DFT results

Calculations on Ti9C2O4 (space group P-3c1, no. 165) with DFT-r2SCAN yield an energy of formation of -1.81 eV per atom.
Calculations on MnCoAsF (space group Pmmn, no. 59) with r2SCAN+rVV10 yield an energy of formation of -1.06 eV per atom.
With DFT-r2SCAN, we obtain for Zr2TiN4 (space group Amm2) an energy of formation of -1.73 eV per atom.
Calculations on Cu3Be2O5 (space group C2, no. 5) with r2SCAN+U yield an energy of formation of -1.48 eV per atom.
With DFT-r2SCAN, we obtain for Sr2WO4S (space group Pna21, no. 33) an energy of formation of -2.65 eV per atom.
With r2SCAN+U+rVV10, we obtain for Sr2CoO3Br (space group P21/m, no. 11) an energy of formation of -2.34 eV per atom.
Calculations on NbRuSb half-Heusler with DFT-r2SCAN yield an energy of formation of -0.53 eV per atom.
With r2SCAN+U, we obtain for BaSrTiF6 (space group Aea2, no. 41) an energy of formation of -3.85 eV per atom.
Experiment gives CuI (F-43m) a formation enthalpy of -16.4 kcal/mol, or -0.356 eV/atom (298 K). With DFT-r2SCAN, we obtain for gamma-CuI (space group F-43m) an energy of formation of -0.19 eV per atom.
With r2SCAN+rVV10, we obtain for GaAl2MoTe6 (space group P1) an energy of formation of -0.40 eV per atom.
Calculations on KCuMnS2 (space group I-4m2, no. 119) with DFT-r2SCAN yield an energy of formation of -1.04 eV per atom.
With DFT-r2SCAN, we obtain for ScNb2Pd (space group P4/mmm, no. 123) an energy of formation of -0.20 eV per atom.
With r2SCAN+rVV10, we obtain for BiMg3O5 (space group P1, no. 1) an energy of formation of -2.26 eV per atom.
With r2SCAN+rVV10, we obtain for CuAuSe (space group Pnma) an energy of formation of -0.11 eV per atom.
With DFT-r2SCAN, we obtain for ZnAl2B2ON4 (space group P21, no. 4) an energy of formation of -1.43 eV per atom.
Calculations on Ba2CuCoN2 (space group Pbcm, no. 57) with DFT-r2SCAN yield an energy of formation of -0.52 eV per atom.
With DFT-r2SCAN, we obtain for Fe3Co4Al (space group P4/mbm, no. 127) an energy of formation of -0.30 eV per atom.
Calculations on YMgFe2 (space group Pmma, no. 51) with DFT-r2SCAN yield an energy of formation of 0.00 eV per atom.
With r2SCAN+rVV10, we obtain for LaYTiO5 (space group P21/c) an energy of formation of -3.75 eV per atom.
With DFT-r2SCAN, we obtain for Co3In (space group Cmcm, no. 63) an energy of formation of 0.10 eV per atom.
With DFT-r2SCAN, we obtain for Zn2TiMoN4 (space group P63mc, no. 186) an energy of formation of -0.70 eV per atom.
Calculations on CuCF6 (space group P21, no. 4) with r2SCAN+rVV10 yield an energy of formation of -1.96 eV per atom.
With DFT-r2SCAN, we obtain for In2O (diindium monoxide) (space group Pn-3m, no. 224) an energy of formation of -0.40 eV per atom.
Calculations on Ti11B18C2 (space group R-3m, no. 166) with DFT-r2SCAN yield an energy of formation of -1.09 eV per atom.
Calculations on CoTa2O7 (space group Pnma, no. 62) with r2SCAN+U+rVV10 yield an energy of formation of -2.37 eV per atom.
With DFT-r2SCAN, we obtain for ScTi2Mn (space group Immm, no. 71) an energy of formation of 0.04 eV per atom.
With r2SCAN+rVV10, we obtain for ZrMoO5 (space group P21/c, no. 14) an energy of formation of -2.76 eV per atom.
Calculations on Fe2GaCrO6 (space group Cm) with r2SCAN+U yield an energy of formation of -1.96 eV per atom.
Calculations on Sn3O2 (space group P21/c, no. 14) with r2SCAN+rVV10 yield an energy of formation of -1.11 eV per atom.
Calculations on ordered ScSn0.5Ge0.5 (space group P63/mmc, no. 194) with DFT-r2SCAN yield an energy of formation of -0.64 eV per atom.
With DFT-r2SCAN, we obtain for NbGa4 (space group Im-3m) an energy of formation of 0.00 eV per atom.
With DFT-r2SCAN, we obtain for CsRuO3(ClO3) (space group R-3m) an energy of formation of -0.74 eV per atom.